PBE+D3(BJ) predicts that 4H-Ag (P63/mmc) (remark: doubtful) has an electronic DOS in a window of about ±0.4 eV centered on the Fermi energy of 0.270 states/eV per atom.